LAK predicts that PbSiCSn (R3m) (at 4.5 GPa) has a DOS within ~0.2 eV of EF of 0.276 states/eV per atom. DFT (LDA) gives Ti2MoN3 (P-3m1) a DOS within ~0.2 eV of EF of 0.509 states/eV per atom. DFT-PBEsol predicts that LiC (P-6m2) has a DOS within ~0.2 eV of EF of 0.334 states/eV per atom and an energy relative to the Immm phase of 1520 meV atom⁻¹. revPBE gives TaSe4 (P4/mcc) (remark: doubtful) a DOS within ~0.2 eV of EF of 0.284 states/eV per atom. PBE+D3(BJ) predicts that simple cubic arsenic (remark: doubtful) has a DOS within ~0.2 eV of EF of 0.403 states/eV per atom. DFT-r2SCAN gives B2 MgAg (Pm-3m) a DOS within ~0.2 eV of EF of 0.276 states/eV per atom and an average vF of 13.34 10⁵ m/s. DFT-PBE gives TiCoAgAl (P4mm) a DOS within ~0.2 eV of EF of 0.919 states/eV per atom, an isotropic shear modulus μ (Hill approximation) of 49.28 GPa, an E_Hill of 131.0 GPa, an elastic constant C11 of 174.4 GPa, an elastic constant C12 of 106.7 GPa and an elastic constant C13 of 108.1 GPa. PBE+rVV10L predicts that TiMoSe4 (P-6m2) ([0001] axis strained by +2%, remaining dimensions unchanged) (remark: doubtful) has a DOS within ~0.2 eV of EF of 0.229 states/eV per atom. DFT-PBEsol predicts that HfPdAl (F-43m) (on the lattice of HfAuAl) has a DOS within ~0.2 eV of EF of 1.770 states/eV per atom and an average vF of 1.536 10⁵ m/s. DFT-PBEsol gives Li2HgBi (F-43m) (constrained to the Li2AuBi lattice) a DOS within ~0.2 eV of EF of 0.530 states/eV per atom and an average vF of 5.572 10⁵ m/s. rSCAN predicts that MnP-type tungsten monophosphide has a DOS within ~0.2 eV of EF of 0.395 states/eV per atom. DFT-r2SCAN predicts that W3Ta3PtAg (Pmmm) has a DOS within ~0.2 eV of EF of 0.733 states/eV per atom. vdW-DF-cx gives Co2Ni (Cm) (+3% uniaxial strain along [001]) a DOS within ~0.2 eV of EF of 0.987 states/eV per atom, a spin polarization near the Fermi level of -68.76 % and a largest local spin magnetic moment μ_spin of 1.629 μB. PW91 gives W7Ru (P-4m2) (remark: doubtful) a DOS within ~0.2 eV of EF of 0.687 states/eV per atom. rev-vdW-DF2 gives HfNbO4 (P-4m2) (ε_biax = +1% in the (001) plane) (remark: doubtful: the average over energy may be far from the value at the Fermi level itself, and can even change the other way) a DOS within ~0.2 eV of EF of 0.651 states/eV per atom. rSCAN predicts that ordered Ta0.5Nb0.5N (C2/m) (ε_biax = +1.5% in the (001) plane) has a DOS within ~0.2 eV of EF of 0.165 states/eV per atom.